First-principles data

Task: estimate the r2SCAN result for the (211) facet of Zn₃Pd₄Ti in Im-3m.
Answer: surface energy 1.4 J/m²

Task: estimate the r2SCAN result for the (101) facet of Zn₇Hg₇CuGdSe₈S₈ in Cm.
Answer: surface energy 0.4 J/m²

Task: estimate the r2SCAN result for the (31-1) facet of ZrTh₂O₆ in C2/c.
Answer: surface energy 1.0 J/m²

Task: estimate the r2SCAN+D4 result for the (010) facet of silver tetraiodobismuthate (AgBiI₄) in P2/c.
Answer: surface energy 0.2 J/m²

Q: What does r2SCAN+rVV10 give for the (21-30) facet of thallium(I) orthophosphate (Tl₃PO₄) in P6₃?
A: The surface energy is 0.3 J/m².

Task: estimate the r2SCAN result for the (0001) surface of Li3LaN2 in P-3m1 (remark: perhaps lowered by a distortion).
Answer: surface energy 0.5 J/m²

Task: estimate the r2SCAN result for the (0001) surface of Th5Be4Ga2Si5 in P-3m1.
Answer: surface energy 0.3 J/m²

Task: estimate the r2SCAN result for the (311) facet of spinel cadmium gallium oxide in Fd-3m (remark: may be polar).
Answer: surface energy 1.3 J/m²

Task: estimate the r2SCAN result for the (30-31) facet of IrSm₂B₃ in P6/mmm.
Answer: surface energy 1.2 J/m²

Q: What does r2SCAN give for the (001) facet of AlKSb₄ in Pnma?
A: The surface energy is 0.5 J/m².

Q: What does r2SCAN+rVV10 give for the (01-11) facet of Pt₂Rh in P-3m1?
A: The surface energy is 2.2 J/m².

Q: What does r2SCAN+rVV10 give for the (310) facet of ReTl₇P₈O₁₆F₁₆ in C2/m?
A: The surface energy is 0.2 J/m².

Task: estimate the r2SCAN+U+rVV10 result for the (01-1) facet of Fe₁₇O₁₈ in P-1.
Answer: surface energy 1.0 J/m²

Q: What does r2SCAN give for the (110) surface of Nb4Co3NiSn4 in P-43m (no spin)?
A: The surface energy is 1.9 J/m².

Q: What does r2SCAN give for the (103) facet of IrNi₄B₃ in I4/mcm (NSP calculation)?
A: The surface energy is 1.9 J/m².

Task: estimate the r2SCAN+rVV10 result for the (10-10) facet of wurtzite boron monophosphide.
Answer: surface energy 1.8 J/m²